First-principles data

Calculations on TlMnInCl4 [#11] with r²SCAN+U+rVV10 yield an electric field gradient V_zz at Tl of -8.05 ×10²¹ V/m², a quadrupole asymmetry parameter for thallium of 0.64, an electric field gradient V_zz at Mn of -1.33 ×10²¹ V/m², a quadrupole asymmetry parameter for manganese of 0.89, a magnitude of e²qQ/h at the Mn site of 10.6 MHz and a highest ν_NQR(Mn) of 2.87 MHz.